Formula	System	Method	Remark	Base-10 logarithm of the uptake rate on W(110) relative to Si3N4 at 150 °C	Base-10 logarithm of the uptake rate on W(110) relative to Si3N4 at 250 °C	Base-10 logarithm of the uptake rate on W(110) relative to Si3N4 at 350 °C
adsorbate-free W(110) against non-crystalline Si3N4 with 4.3 NH2 and 4.3 NH per square nanometre	initial uptake of bis(tert-butylimido)bis(dimethylamido)molybdenum after the inhibitor bis(dimethylamino)dimethylsilane (100 Pa; a layer with a one-molecule gap in each cell wherever it stays), 10 Pa precursor partial pressure	transition-state theory on rev-vdW-DF2//r2SCAN+rVV10 (no better than guessing on published processes)	this method missed its lab check on sticking probabilities; first steps on ideal surfaces, not a film's selectivity; one patch of a glass that a learned potential made; the slab has a lower form; this approach missed its lab check on selectivity; uptake on W(110) may be too high	6.9	7.3	7.6